Computed values

| crystal | system | functional | remark | in-plane surface stress τ in the direction of the 5.09 Å cell vector (positive in tension) [N/m] | τ⊥ (surface stress normal to the 5.09 Å cell edge, tension positive) [N/m] | abs. shear surface stress (along the 5.09 Å cell axis) [N/m] |
|---|---|---|---|---|---|---|
| a free-standing (010) film of 6 cation layers cut from monoclinic (P21/c) HfO2 | with 1 HF taken up on each face per 26 Å² cell | r2SCAN+rVV10 | not checked against measurements | 0.87 | 1.83 | 1.62 |